Tl2CdI2F2 in I4/mmm by r2SCAN+rVV10 → avg. Bader charge (Tl) 0.69 e, avg. Bader charge (Cd) 1.25 e, avg. Bader charge (I) -0.51 e, avg. Bader charge (F) -0.81 e